According to BLYP, Nb$_{2}$Co$_{3}$Zn$_{2}$(0001) (R$\bar{3}$m) (12.6 Å film) has a vacuum work function of 3.42 eV.
At the r2SCAN level, a (001) surface slab of ScHfNi (about 8 Å thick (on the ordered crystal's own axes), with Si for the outermost Sc) shows a vacuum work function of 3.92 eV.
At the HSEsol level, the (10-10) surface of YbNiAl (P-62m) (11.4 Å film) shows a vacuum work function of 2.69 eV.
According to LDA, the (110) surface of ZrIrCuAl (F-43m) (4.4 Å film) has a vacuum work function of 3.57 eV.
According to PBEsol, Pt$_{2}$Pd$_{8}$Bi(100) (C2/m) (6.9 Å film) has a vacuum work function of 5.25 eV.
According to HSE06, PtPd$_{3}$Au$_{2}$(110) (P4/mmm) (11.9 Å film) has a vacuum work function of 5.30 eV.
According to r2SCAN, V$_{5}$Mn$_{6}$Ge(010) (Cmmm) (12.0 Å film) (remark: doubtful) has a vacuum work function of 4.66 eV.
According to rMS-RPBEl, the (100) surface of LaRhPF (P4/nmm) (7.8 Å film) has a vacuum work function of 3.33 eV.
At the MS1 level, Bi substituting for Ti in a sheet of HfTi2Te6 (1 in 8) shows a vacuum work function of 4.97 eV.
At the r2SCAN level, the (010) surface of CoPt2Cu4 (Immm) (3.6 Å film) shows a vacuum work function of 4.76 eV.
According to PBEsol, the (111) surface of Ni6In2N (Fm-3m) (17.3 Å film) has a vacuum work function of 4.87 eV.
At the r2SCAN level, HfZrCSb(11$\bar{2}$0) (P$\bar{3}$m1) (6.8 Å film) shows a vacuum work function of 3.81 eV.